DFT results

[a collision-limit estimate on ωB97M(2)//PBE0-D3(BJ)] gas-phase reaction AlMe2(CF3) → AlMe(CF3) + Me (remark: not checked against measurements): maximum possible log10 k∞ at 200 °C, k∞ in s⁻¹ = -21.5, maximum possible log10 k∞ at 300 °C, k∞ in s⁻¹ = -14.7, maximum possible log10 k∞ at 400 °C, k∞ in s⁻¹ = -9.9
[a collision-limit estimate on PBE0-D3(BJ)] gas-phase reaction BiEtCl2 → BiCl2 + Et (remark: not checked against measurements): maximum possible log10 k∞ at 200 °C, k∞ in s⁻¹ = -1.9, maximum possible log10 k∞ at 300 °C, k∞ in s⁻¹ = 1.9, maximum possible log10 k∞ at 400 °C, k∞ in s⁻¹ = 4.5
[a collision-limit estimate on ωB97M-V//PBE0-D3(BJ)] the gas-phase reaction Ir(MeCp)(chd) → Ir(MeCp) + chd, chd: 1,3-cyclohexadiene (remark: not checked against measurements): maximum possible log10 k∞ at 200 °C, k∞ in s⁻¹ = -29.1, maximum possible log10 k∞ at 300 °C, k∞ in s⁻¹ = -20.3, maximum possible log10 k∞ at 400 °C, k∞ in s⁻¹ = -14.2
[a collision-limit estimate on r2SCAN-D4//PBE0-D3(BJ)] gas-phase reaction Si(iPr)(OMe)3 → Si(OMe)3 + iPr (remark: not checked against measurements): maximum possible log10 k∞ at 200 °C, k∞ in s⁻¹ = -16.6, maximum possible log10 k∞ at 300 °C, k∞ in s⁻¹ = -10.2, maximum possible log10 k∞ at 400 °C, k∞ in s⁻¹ = -5.7
[a collision-limit estimate on r2SCAN-D4//PBE0-D3(BJ)] gas-phase reaction ZnHI → ZnH + I (remark: not checked against measurements): maximum possible log10 k∞ at 200 °C, k∞ in s⁻¹ = -20.2, maximum possible log10 k∞ at 300 °C, k∞ in s⁻¹ = -13.9, maximum possible log10 k∞ at 400 °C, k∞ in s⁻¹ = -9.5
[a collision-limit estimate on ωB97M-V//PBE0-D3(BJ)] the gas-phase reaction TiCp(NH2)3 → TiCp(NH2)2 + NH2 (remark: not checked against measurements; unsure, as CCSD(T) disagrees): maximum possible log10 k∞ at 200 °C, k∞ in s⁻¹ = -13.2, maximum possible log10 k∞ at 300 °C, k∞ in s⁻¹ = -7.6, maximum possible log10 k∞ at 400 °C, k∞ in s⁻¹ = -3.7
[a collision-limit estimate on PBE0-D3(BJ)] gas-phase reaction SnH3(SH) → SnH3 + SH (remark: not checked against measurements): maximum possible log10 k∞ at 200 °C, k∞ in s⁻¹ = -16.5, maximum possible log10 k∞ at 300 °C, k∞ in s⁻¹ = -10.7, maximum possible log10 k∞ at 400 °C, k∞ in s⁻¹ = -6.7
[a collision-limit estimate on CCSD(T)//PBE0-D3(BJ)] gas-phase reaction SCl2 → SCl + Cl (remark: not checked against measurements): maximum possible log10 k∞ at 200 °C, k∞ in s⁻¹ = -10.8, maximum possible log10 k∞ at 300 °C, k∞ in s⁻¹ = -6.1, maximum possible log10 k∞ at 400 °C, k∞ in s⁻¹ = -2.8
[a collision-limit estimate on CCSD(T)//PBE0-D3(BJ)] gas-phase reaction Ga(SiH3)Cl2 → GaCl2 + SiH3 (remark: not checked against measurements): maximum possible log10 k∞ at 200 °C, k∞ in s⁻¹ = -14.7, maximum possible log10 k∞ at 300 °C, k∞ in s⁻¹ = -9.1, maximum possible log10 k∞ at 400 °C, k∞ in s⁻¹ = -5.2
[a collision-limit estimate on PBE0-D3(BJ)] the gas-phase reaction Nb(tBu)Cl4 → NbCl4 + tBu (remark: not checked against measurements): maximum possible log10 k∞ at 200 °C, k∞ in s⁻¹ = 8.3, maximum possible log10 k∞ at 300 °C, k∞ in s⁻¹ = 10.3, maximum possible log10 k∞ at 400 °C, k∞ in s⁻¹ = 11.6
[a collision-limit estimate on ωB97M-V//PBE0-D3(BJ)] the gas-phase reaction [Al(NEt2)3]2 → 2 Al(NEt2)3 (remark: not checked against measurements): maximum possible log10 k∞ at 200 °C, k∞ in s⁻¹ = 1.3, maximum possible log10 k∞ at 300 °C, k∞ in s⁻¹ = 4.9, maximum possible log10 k∞ at 400 °C, k∞ in s⁻¹ = 7.4
[a collision-limit estimate on ωB97M-V//PBE0-D3(BJ)] gas-phase reaction AsEtCl2 → AsCl2 + Et (remark: not checked against measurements): maximum possible log10 k∞ at 200 °C, k∞ in s⁻¹ = -8.0, maximum possible log10 k∞ at 300 °C, k∞ in s⁻¹ = -3.2, maximum possible log10 k∞ at 400 °C, k∞ in s⁻¹ = 0.2
[a collision-limit estimate on ωB97M(2)//PBE0-D3(BJ)] gas-phase reaction PtMe2(tmeda) → PtMe2 + tmeda, tmeda: tetramethylethylenediamine (remark: not checked against measurements): maximum possible log10 k∞ at 200 °C, k∞ in s⁻¹ = -5.9, maximum possible log10 k∞ at 300 °C, k∞ in s⁻¹ = -1.4, maximum possible log10 k∞ at 400 °C, k∞ in s⁻¹ = 1.8
[a collision-limit estimate on PBE0-D3(BJ)] the gas-phase reaction GaH2(NMe2) → GaH(NMe2) + H (remark: not checked against measurements): maximum possible log10 k∞ at 200 °C, k∞ in s⁻¹ = -19.3, maximum possible log10 k∞ at 300 °C, k∞ in s⁻¹ = -13.0, maximum possible log10 k∞ at 400 °C, k∞ in s⁻¹ = -8.5
[a collision-limit estimate on r2SCAN-D4//PBE0-D3(BJ)] gas-phase reaction SnCl2(OH)2 → SnCl2(OH) + OH (remark: not checked against measurements): maximum possible log10 k∞ at 200 °C, k∞ in s⁻¹ = -19.6, maximum possible log10 k∞ at 300 °C, k∞ in s⁻¹ = -13.0, maximum possible log10 k∞ at 400 °C, k∞ in s⁻¹ = -8.4
[a collision-limit estimate on CCSD(T)//PBE0-D3(BJ)] gas-phase reaction LaCl → La + Cl (remark: not checked against measurements; a ground state's spin is unsure; spin-orbit coupling is treated only roughly): maximum possible log10 k∞ at 200 °C, k∞ in s⁻¹ = -39.2, maximum possible log10 k∞ at 300 °C, k∞ in s⁻¹ = -29.8, maximum possible log10 k∞ at 400 °C, k∞ in s⁻¹ = -23.2